First-principles data

polar orthorhombic (Pca21) ZrO2 with Y on 3.12% of the cation sites and Nb on 3.12% of the cation sites, stress-free, one quasi-random Zr30YNbO64 cell, single domain, axis 1 the long one and 3 along the polarization as counted from fluorite | r²SCAN+rVV10 (remark: not checked against measurements) | elastic modulus C44: 86 GPa | elastic modulus C55: 88 GPa | elastic modulus C66: 124 GPa